First-principles data

r2SCAN run on Sc5HfN6 (C2/m) finished: states at the Fermi level per eV per atom of its element (Sc 3d) = 0.21, states at the Fermi level per eV per atom of its element (Hf 5d) = 0.20, states at the Fermi level per eV per atom of its element (N 2p) = 0.039
r2SCAN run on Sc2AuAl3 (R-3m) finished: field gradient Vzz (Sc) = -0.53 ×10²¹ V/m², field gradient's asymmetry (Sc) = 0.00, quadrupole coupling size (Sc) = 2.80 MHz, highest NQR line (Sc) = 0.599 MHz, field gradient Vzz (Al) = 0.84 ×10²¹ V/m², field gradient's asymmetry (Al) = 0.10
r2SCAN run on Nb6PdPt (Pm-3) finished: permittivity at 633 nm (ε1) = -6.0, permittivity at 633 nm (ε2) = 35
r2SCAN shifted to the HSE06 gap run on Ba2LaNbO6 (I4/m) finished: refractive index at 589 nm (across c) = 2.10, refractive index at 589 nm (along c) = 2.12
r2SCAN run on Na3BiSc2Se6 (C2/m) finished: distance to the next valence band = 0.14 eV
r2SCAN run on Sr5Ga2As (I4/mcm) finished: electrons outside the atoms per formula unit = 0.24
r2SCAN+rVV10 run on C4H12I5N (C2/c) finished: mean Bader basin volume (C) = 9.3 Å³, mean Bader basin volume (H) = 6.5 Å³, mean Bader basin volume (N) = 7.3 Å³, mean Bader basin volume (I) = 47.3 Å³
r2SCAN run on Y5MgAl4 (P4/mmm) finished: resistivity times mean free path along worst axis = 60.4 ×10⁻¹⁶ Ω m²